| formula | space group | case | theory | remark | result |
|---|---|---|---|---|---|
| monoclinic NaOH | - | +1.6% [001] uniaxial strain | GW (G0W0@PBE) | - | calculated VBM–CBM gap 5.6 eV |
| MgCdZnO<sub>3</sub> | Cm | - | DFT (PBE) | - | hole conductivity effective mass (directional harmonic mean) 0.562 m_0 |
| GeSiO<sub>4</sub> | P6<sub>3</sub> | constrained to the SnSiO<sub>4</sub> lattice | DFT (PBE) | doubtful | calculated VBM–CBM gap 3.3 eV |
| MgSnZnO<sub>3</sub> | P3m1 | - | DFT (PBEsol) | without LO-TO splitting | ω<sub>max</sub>(Γ) 568 cm⁻¹ |
| Mg<sub>2</sub>InVO<sub>6</sub> | Cc | - | HSEsol | - | calculated smallest direct gap 3.574 eV |
| GeSSe | - | isolated sheet | DFT (LDA) | - | frequency of the lowest Γ-point optical mode (negative values denote imaginary frequencies) 73.38 cm⁻¹ |
| siderite (FeCO<sub>3</sub>) | - | -3% [1-100] uniaxial strain | DFT (PBEsol) | - | magnetic moment per atom 0.8 μB per atom |
| Rb2AgSb | Cmcm | -0.8% biaxial strain in the (100) plane | DFT (PBEsol) | - | maximum distance from Ag to its first-shell neighbors 2.670 Å; ε<sub>⊥</sub> (normal to the (100) plane) 0.375 % |